Crystal	Symmetry	Theory	Result
Ir7Cu	Fm-3m	r2SCAN meta-GGA	a 7.648 Å
rhombohedral RuLi2Br6	R-3, No. 148	rev-vdW-DF2	a 6.514 Å; unit-cell parameter c 17.85 Å; density 4.514 g/cc; mean distance to the closest neighbouring atom 2.540 Å; avg. distance from Li to its 6 NNs 2.675 Å